La2GaGe (Amm2, orthorhombic); r2SCAN meta-GGA; small-sphere absorption in water over the 400–700 nm range: 13 μm²/μm³; small-sphere absorption in water over the 700–1350 nm range: 4.7 μm²/μm³
MnAl2 (Cmcm); r2SCAN meta-GGA; small-sphere absorption in water over the 400–700 nm range: 12 μm²/μm³; small-sphere absorption in water over the 700–1350 nm range: 3.6 μm²/μm³